With r2SCAN+rVV10, we obtain for a surface O atom (bonded to H and Zn, and to Al of the adsorbate; 0.7 Å above the adsorbate-free surface's top heavy atom) beside reacted AlMe3 (split into C2H6Al (on O) and CH3 (on Zn)) on ZnO(0001) (wurtzite, hydroxylated, 5.6 bridging OH/nm²) (coverage 0.92 per nm²) (remark: the slab has an unscreened polarization field; other products may be lower) a bond length O-H of 0.96 Å, a bond length O-Zn of 1.99 Å and a bond length O-Al (to the adsorbate) of 1.82 Å.

With HSE06, we obtain for C_Si-Fᵢ in α-quartz SiO₂ (net spin 1 μB at charge -2 and 0 μB at charge -3) (remark: it has rearranged away from the named sites; the pair isn't bound at some charges; an unsure charge correction; from an extrapolated curve; such values missed their lab check) a relaxation energy (charge -3, from the geometry of charge -2) of 3.32 eV.

With RPBE//rev-vdW-DF2, we obtain for surface-bound CH₂CH₂NCH₂ on aluminum-terminated Ni₂Al₃(101̄1) (remark: the same calculation in rev-vdW-DF2 missed its lab check) a formation energy (against CH4(g), NH3(g) and H2(g)) of 3.03 eV.

Calculations on an In atom (neighbours O at 2.15, 2.18, 2.19, 2.20, 2.22 and 2.41 Å; nearest metal In at 3.09 Å) in amorphous In-Ga-Zn-O (In:Ga:Zn = 2:1:2) (defect-free, quenched sample 7) with r2SCAN (remark: not checked against measurements; a learned potential made the glass) yield an initial-state In 1s binding-energy shift (relative to its element's mean in the defect-free film) of 0.35 eV.

With HSE06 at r2SCAN's lattice, we obtain for Hf_Al-Hᵢ in theta-Al₂O₃ in No. 12 (charge -2, Cs symmetry) a mean distance from H to 2 Al neighbours (for the defect's H, 100-site cell, one k-point) of 1.756 Å.

With r2SCAN+rVV10, we obtain for the band of the symmetric Co-Mo stretch of Mo bonded to Cl, four Co and two O (mixed with the motion of the slab's own bonds; one mode per cell) at the reacting site after the step MoO2Cl2 → MoO2Cl* + Cl* on uncovered (0001) face of cobalt (0.8 nm² cell) (remark: the product may have lower forms) a mean length of the stretching bonds of 2.339 Å and a Cartesian force constant between the bond's two atoms (along the bond) of 6.4 eV/Å².

Calculations on a surface Ti atom (bonded to 5 N, and to C of the adsorbate; 0.1 Å below the adsorbate-free surface's top heavy atom) beside intact adsorbed CF2 on bare TiN(100) surface (coverage 0.86 per nm²) with r2SCAN ΔSCF on r2SCAN+rVV10 geometries (remark: its lab check passed, but had no case like this) yield a core-level Ti 2p3/2 binding-energy shift (relative to the substrate's own line) of 0.12 eV, an initial-state part of the Ti 2p3/2 shift (relative to the substrate's own line) of 0.04 eV and a final-state (screening) part of the Ti 2p3/2 shift (relative to the substrate's own line) of 0.08 eV.

With r2SCAN, we obtain for Fe_In in zinc-blende InP in No. 216 (in its lowest form at each charge) a relaxation volume (charge 0) of -13.5 Å³, a slope of the formation energy with tensile biaxial strain in the (001) plane (charge 0) of 52 meV/% and a slope of the formation energy with tensile strain under uniaxial stress along [110] (charge 0) of 26 meV/%.

Calculations on the gas-phase dissociative ionization e⁻ + MoOCl(OiPr) → MoO(OiPr) + Cl⁺ + 2 e⁻ with CCSD(T)//ωB97X-D3(BJ) (remark: not checked against measurements; some of this molecule's thresholds have a large triples correction) yield a thermochemical threshold energy at 0 K of 17.21 eV.

With transition-state theory on r2SCAN+rVV10, we obtain for the reaction Ti-O + H2 → Ti-H + H-O of one molecule with one Ti-O bond in SrTiO₃ glass (at one 1.79 Å bond picked for a low transition state, with the attacked Ti bonded to 5 O, and the leaving O to 1 Ti and 3 Sr at angles of 108°, 119° and 131° to the bond) (remark: not checked against measurements; a learned potential made the glass; other bonds change too; may be several orders of magnitude too high; the search is unsure in glasses with a metal; reducing the cations instead may be far more favourable; the attacked bond doesn't fully break; no tunnelling or back reaction) a log10 of the rate per bond in s⁻¹ (in equilibrium with the gas at 1 bar, 25 °C) of -7.5.

Calculations on an O atom (neighbours Ga at 1.83 Å (which has 4 O), Ga at 1.93 Å (4 O), Ga at 1.94 Å (5 O)) in In-Ga-O in the amorphous phase (In:Ga at. ratio 1:2) (defect-free, quenched sample 6, 1 eV broadening, energy scale calibrated to ZnO's measured peak) with r2SCAN with a full core hole (remark: not checked against measurements; a learned potential made the glass) yield a peak cross-section of the O K-edge absorption (1st of 3 peaks) of 1.27 Mb, a peak cross-section of the O K-edge absorption (2nd of 3 peaks) of 0.93 Mb and a peak cross-section of the O K-edge absorption (3rd of 3 peaks) of 0.33 Mb.

With r2SCAN, we obtain for Ba on Hf's site in HfZrO4 in P21 (an ordered alloy) (remark: this charge state isn't settled) a distance from the Ba atom to its nearest neighbour, O (charge -1) of 2.32 Å, a displacement of the Ba atom from the lattice site (charge -1) of 0.24 Å, a distance from the Ba atom to its nearest neighbour, O (charge -2) of 2.32 Å and a displacement of the Ba atom from the lattice site (charge -2) of 0.18 Å.

Calculations on the reaction Si-H + H2 → Si-H + H2 of one molecule with one Si-H bond in hydrogenated amorphous silicon carbonitride (SiCN:H) with 21% H (modelled as Si46N32C26H28) (at one 1.47 Å bond picked for a low transition state, with the attacked Si bonded to 1 H, 2 N and 1 C, and the leaving H to 1 Si) with PBE0-D3(BJ) on r2SCAN+rVV10 geometries (remark: not checked against measurements; the glass is a bond-switching model; this glass's gap and easiest reactions may be those of defects) yield an energy of the molecule beside the bond before it reacts (relative to the free gas and the empty glass) of 0.69 eV.

With r2SCAN+rVV10, we obtain for Sb_1 on clean GaAs(110) a distance to the nearest Ga atom (at the easiest hop's saddle) of 2.74 Å, a height above the clean surface's outermost atom (at the easiest hop's saddle) of 1.29 Å, a Bader charge (at the easiest hop's saddle) of 0.14 e and a magnitude of its Hirshfeld spin moment (at the easiest hop's saddle) of 0.41 μB.

Calculations on vanadium replacing silicon in Si₂N₂O in No. 36 (charge -2, spin 3/2, about C1 symmetry, nucleus: V with 1 O at 1.92 Å and 3 N at 2.04 to 2.05 Å, part of the defect and with the most spin) with DD-PBE0 on HSE06 geometries (remark: not checked against measurements) yield a quadrupole coupling eQVzz/h of ⁵¹V of 7.99 MHz.

With PBEsol, we obtain for randomly distributed substitutional Rh on Al sites in Al in No. 225 (12.0 per 100 lattice sites) a root-mean-square displacement of the atoms from their lattice sites of 0.13 Å and a largest principal strain against the perfect crystal at equal volume (in any cell, uncertain by up to 2 points) of 0.5 %.

With r2SCAN, we obtain for an ordered alloy with Y substituting for 1 of 16 W atoms in W in No. 229 (neutral W15Y cell of symmetry Pm-3m, in tension along [100], other stresses relaxed) a transverse strain (perpendicular to the load and to [010], at 15% tensile strain) of -4.3 % and a transverse strain (perpendicular to the load and to [010], at 17.5% tensile strain) of -5.1 %.

With RPBE//rev-vdW-DF2, we obtain for surface-bound Al(C₂H₅)Cl on aluminum-terminated NiAl(100) (remark: the same calculation in rev-vdW-DF2 missed its lab check) a formation energy (against Al(s), CH4(g), HCl(g) and H2(g)) of -0.54 eV.

Calculations on PtSi in No. 62 (MnP-type structure, axes b < a < c, in shear on (101) along [010], other stresses relaxed) with RPBE (remark: in r2SCAN the structure is unstable, or nearly so, even before it's strained) yield a true shear stress (at 17.5% shear strain) of 5.57 GPa and a true shear stress (at 21% shear strain) of 3.22 GPa.

With HSE06, we obtain for P on Si's site with added H near the interface of nitrided SiO2 on the polar faces of 4H-SiC (5.8 Å into the 4H-SiC from interface 1, the Si face, (0001), of 4H-SiC against nitrided SiO2) (remark: one site in one model) a net spin moment (charge state 0) of 0.00 μB.

With PBE0-D3(BJ)//ωB97X-D3(BJ), we obtain for the reaction of WO(NH₂)₂F₂ with NH₃ to form WO(NH₂)₃F and HF in the gas phase (remark: the same calculation in ωB97M-V missed its lab check on activation energies; the saddle lies below the separated products) an activation enthalpy at 298 K (from separated reactants, singlet path) of 27.3 kJ/mol.

With LAK on r2SCAN geometries, we obtain for an In atom (bonded to 5 O at 2.09 to 2.27 Å) in In-Zn-O in the amorphous phase (In:Zn at. ratio 1:1) (defect-free, quenched sample 5) (remark: such values missed their lab check, which had only other elements; a learned potential made the glass) a quadrupole coupling C_Q of ¹¹⁵In of -269 MHz.

Calculations on the band of the bend of NH bonded to two Si (the highest in wavenumber of 4 such; one mode per cell) at the reacting site after the step N-H* + SiCl4 → N-SiCl3* + HCl on β-Si₃N₄(0001) with surface densities of 6.0 nm⁻² for NH₂ and 6.0 nm⁻² for NH (1.5 nm² cell) with rev-vdW-DF2 (remark: such values missed their lab check in r2SCAN+rVV10; the product may have lower forms) yield a harmonic wavenumber of 1259 cm-1.

With HSE06, we obtain for Sc_Al-Nᵢ in w-AlN (charge +2, spin 1/2, about Cs symmetry, nucleus: Al with 4 N at 1.83 to 1.93 Å, 1.93 Å from the atom with the most spin, mean of 2 alike) (remark: the isotropic part lacks core polarization) an isotropic ²⁷Al hyperfine coupling a of 26.2 MHz and an axial ²⁷Al hyperfine coupling b (A∥ = a + 2b) of 7.81 MHz.